Simulation summary

| Compound | Symmetry | Case | Functional | Remark | Result |
|---|---|---|---|---|---|
| WCl₅···CH₃CH₂OH precursor complex on the gas-phase protolysis pathway to W(CH₃CH₂O)Cl₄ + HCl | - | doublet state | r2SCAN-D4//ωB97X-D3(BJ) | not checked against measurements; strong spin-orbit coupling is left out | H_rel (298 K, separated reactants as zero) -84.7 kJ mol⁻¹ |
| NH₄⁺-assisted Si–O cleavage by aqueous HF₂⁻ in the Si(OSiH₃)(OH)₂-OH model of SiO₂ | - | associative mechanism, 3 additional explicit waters, preformed etchant complex at 1 mol/L | PBE0-D3(BJ)/SMD//B3LYP-D4 | this method missed its lab check; the change with temperature is unreliable | per-bond log10 TST rate (rate in s⁻¹) for 1 M preassociated etchant at T = 80 °C 4.6 |
| single Sn adatom at an A step (with a square microfacet) of Cu(111) | - | - | PBEsol | the same calculation in r2SCAN+rVV10 missed its lab check on barriers | energy barrier for adatom hops across the upper terrace 0.040 eV; edge-diffusion activation barrier at the lower step edge (hop mechanism) 0.233 eV; step-descent barrier by hopping, from the upper step edge 0.523 eV; ΔE_ES for the hopping mechanism, E_TS(descent) − E_TS(terrace) 0.445 eV; step-descent barrier by exchange, from the upper step edge 0.230 eV; additional step-edge barrier for exchange descent, taken as descent saddle energy minus terrace saddle energy 0.151 eV |
| B1-phase ZnO with Li occupying 16.7% and Sc occupying 16.7% of cation sites | - | stress-free, Zn₃₂Li₈Sc₈O₄₈ SQS supercell, one configuration | r2SCAN+rVV10 | - | effective number of nearest neighbors of Zn 5.9; mean bond length around Zn 2.125 Å; effective number of nearest neighbors of Sc 5.9; mean bond length around Sc 2.102 Å; effective number of nearest neighbors of Li 5.8; mean bond length around Li 2.161 Å |
| NiCp(NO) adsorbed on Si-terminated NiSi2(111) precovered with 5.2 CH3 per nm² | - | 1.15 nm² cell | optB88-vdW//rev-vdW-DF2 | the same calculation in rev-vdW-DF2 missed its lab check on clean surfaces | adsorbate binding energy (negative = attractive) -1.21 eV; change in adsorption energy relative to the clean surface (positive = weaker binding) 0.50 eV |
| MgZn3Se4 | P-43m | Br on Se's site, an ordered alloy, with the pure elements as reservoirs | HSE06 | not checked against measurements | defect formation energy E^f for a mid-gap Fermi level 0.07 eV; most stable charge state with the Fermi level at midgap 1 e; E_f(q = +1, E_F = E_VBM) -1.25 eV |
| SiC | P6₃mc | Si on C's site at the C core of the Frank partial of vacancy type, 4H polytype, b = 1/4[0001], ξ along ⟨11-20⟩, faulted (0001) plane, lowest-energy core among those searched, 12.3 Å line length per defect | r2SCAN | this method missed its lab check in Si | E_b to the dislocation (E_b > 0 attractive), E_F − E_VBM = 0.57 eV 4.64 eV; E_b to the dislocation (E_b > 0 attractive), E_F − E_VBM = 1.74 eV 4.33 eV |
| Ti adatom on a freestanding 2H-MoTe₂ monolayer | - | - | HSE06 | the same atoms are lower as another defect; a charge is only barely stable; such values missed their lab check | charge-state transition level (+2/+1) referenced to the VBM 0.11 eV; charge-state transition level (+2/+1) under the CBM 1.46 eV; charge-state transition energy E(+2/+1) on the absolute vacuum scale -5.11 eV |
| hydroxylated hexagonal La₂O₃(0001) with a surface OH concentration of 10.0 × 10¹⁴ cm⁻² | - | surface O atom (bonded to 2 H and La; donating an H bond to O; 0.1 Å above the adsorbate-free surface's top heavy atom) beside intact adsorbed acetylacetone (enol), areal coverage of 0.83 per square nanometer | r2SCAN on r2SCAN+rVV10 geometries | one of several forms of this termination; the surface is metastable, as it has a lower form; at best metastable, as a reacted form is lower; a bond of the surface opens | O Bader charge (ground state) -1.33 e |
| aqueous cleavage of the Si-N bond of Si(OH)F₂-NHSiH₃ (a cluster model of silicon nitride) by the HO₂⁻ anion with its O-O bond intact | - | with 3 extra explicit water molecules and 1 M etchant, via an associative route | PBE0-D3(BJ)/SMD//B3LYP-D4 | this method missed its lab check; a deeper minimum may come first, from which it would be higher; ωB97M-V's Si-N barriers are far below those from measured etch rates | ΔG‡ at 25 °C (maximum rise in G from the reactants or any prior minimum) 46.0 kJ mol⁻¹; log10 of the per-bond transition state theory rate in s⁻¹ at 25 °C in 1 M etchant 4.7 |
| amorphous In-Ga-Zn oxide (In:Ga:Zn = 1:2:1) | - | O atom (bonded to 1 In, 1 Ga and 1 Zn; 3.85 Å from the defect) at interstitial H (charge +1; as a hydroxyl; nearest metals Ga at 2.5 Å, Zn at 2.5 Å, Zn at 2.6 Å, In at 2.8 Å and Ga at 3.0 Å) | LAK on r2SCAN geometries | such values missed their lab check; a learned potential made the glass | electric quadrupole coupling constant C_Q of the O-17 nucleus 5.73 MHz |
| the aqueous oxidation of the Si-H bond of Si(OSiH3)(SiH3)2-H (a cluster model of silicon's native oxide) by ClO⁻ | - | 3 further explicit waters, etchant at 1 mol/L, multistep oxidation | ωB97M-V/C-PCM//B3LYP-D4 | this method missed its lab check; only the oxidant's O transfer was searched, and its Cl transfer may be much faster | ΔG‡ at 25 °C (maximum rise in G from the reactants or any prior minimum) 61.9 kJ mol⁻¹; log10 of the per-bond transition state theory rate in s⁻¹ at 25 °C in 1 M etchant 1.9 |